First-principles data

Q: What does HSE06 give for potassium replacing hafnium in HfZrO4 (hafnium zirconate) [P21] (ordered alloy) (remark: the host's gap may be too narrow)?
A: The ε(+2/+1) − E_v is 0.72 eV, the E_c − ε(+2/+1) is 5.01 eV, the ε(+1/-1) − E_v is 1.31 eV, the E_c − ε(+1/-1) is 4.43 eV, the ε(-1/-3) − E_v is 1.66 eV and the E_c − ε(-1/-3) is 4.08 eV.

Task: estimate the ωB97M-V//ωB97X-D3(BJ) result for the gas-phase dissociation FeCpEt(CO)2 → FeEt(CO)2 + Cp (remark: not checked against measurements).
Answer: 0 K bond dissociation energy 3.24 eV

Task: estimate the HSE06-D3(BJ)//r2SCAN+rVV10 result for the reaction NH3(g) + CH3* → NH2* + CH4(g) (exchange with a surface group; the molecule's H atom bonds to the surface group's C atom, and the rest of the molecule stays on the surface) at a surface Ga atom on otherwise uncovered (10-10) GaN at a lateral lattice strain of −1.5% (H bonded to a neighbouring N, A = 1.28 nm² per cell) (remark: not checked against measurements; a higher saddle may lie on the way; the barrier may be largely the molecule's release from another site; the saddle covers only a later part of the step).
Answer: activation energy with respect to the adsorbed reactant 1.56 eV and transition-state energy relative to the separated reactants -0.15 eV

Q: What does RPBE//r2SCAN+rVV10 give for the reaction O-InEt2* + NH3 → O-InEt(NH2)* + C2H6 (co-reactant's ligand exchange; following O-H* + InEt3 → O-InEt2* + C2H6; the grafted In is bonded to one O and one OH of the surface) on α-cristobalite SiO2(101) with a single-silanol surface concentration of 4.9 × 10¹⁴ cm⁻² (computational cell spanning 1.63 nm^2) (remark: not checked against measurements; includes a rearrangement of the surface)?
A: The initial-state adsorption energy ΔE_ads (negative if energetically favourable) is -0.62 eV.